r²SCAN predicts that HgInAlTe4 in I-4 (remark: without LO-TO splitting) has a highest zone-center phonon of 311 cm⁻¹.

LDA predicts that Na2GeN2 in I4/mmm has a lowest optical phonon at the zone centre (negative if imaginary) of 98.48 cm⁻¹.